r2SCAN gives an O atom (neighbours Zn at 1.90 Å (which has 4 O), Zn at 1.91 Å (4 O), In at 2.09 Å (4 O); 2.4 Å from the defect) at an O vacancy with one H 4.1 Å away (charge 0; as H on metal; the missing O was bonded to 1 In, 1 Ga and 1 Zn; the metals nearest to the vacant site are In at 2.2 Å, Zn at 2.3 Å, In at 2.5 Å, Zn at 2.5 Å and Zn at 3.2 Å) in a-InGaZnO₄ obtained at a quenching rate of 3 K ps⁻¹ (remark: not checked against measurements; a learned potential made the glass; the structure isn't a minimum in HSE06; it may ionize in a larger cell; this form is never the stable one in HSE06) a ¹⁷O isotropic hyperfine coupling constant of -49.2 MHz, a principal ¹⁷O HFCC (smallest in magnitude) of -42.6 MHz, an intermediate-magnitude ¹⁷O A-tensor principal component of -43.2 MHz and a largest-magnitude principal value of the ¹⁷O hyperfine tensor of -61.9 MHz.